compound & symmetry & system & functional & computed band-gap energy [eV] \\
\hline
Hf2Ni2Zn3 & C2/m & (100) surface, 8.2 Å film & HISS+SOC & 0.00 \\
Hf2Zr4PtAu3Ni2Al6 & Cm & - & HSEsol & 0.00 \\